{"compound": "Na3TaSeS3", "space_group": "#8", "method": "HSE06", "formation energy [eV/atom]": -1.20}